DFT results

Cl4 K2 Pd1 (P4/mmm) / r2SCAN, of the electrons alone / index of refraction (n) 1.631; vs observed: refractive index = 1.71 (at 589 nm, in the basal plane)
Li2O2 (P-62m) / r2SCAN, of the electrons alone, at long wavelengths / index of refraction (n) 1.655 / optical birefringence 0.305